Calculated properties

- a free-standing (011) film of 8 cation layers cut from monoclinic (P21/c) HfO2, at +3% biaxial strain, bare: r2SCAN+rVV10 (remark: not checked against measurements) surface energy (mean of both faces, relative to the equally strained crystal) 1.8 J/m², energy relative to the bulk monoclinic (P21/c) phase without strain 628.5 meV per cation, energy of the equally strained crystal that it was cut from relative to the bulk monoclinic (P21/c) phase without strain 62.2 meV per cation, magnitude of the difference between its faces' vacuum levels 0.00 eV
- a free-standing (111) film of 8 cation layers cut from monoclinic (P21/c) ZrO2, with 4 × (O replaced by 2 F) on each face per 49 Å² cell: r2SCAN+rVV10 (remark: not checked against measurements) surface energy (mean of both faces, relative to the crystal and free HF and H2O at 0 K) -0.8 J/m², energy relative to the bulk monoclinic (P21/c) phase and free HF and H2O at 0 K -163.5 meV per cation, energy change from the bare film (per O replaced by 2 F, taking up HF and giving off H2O, negative if favorable) -1.861 eV, magnitude of the difference between its faces' vacuum levels 0.00 eV, change in ionisation energy from the bare film (from the bulk band edge, mean of both faces) 2.55 eV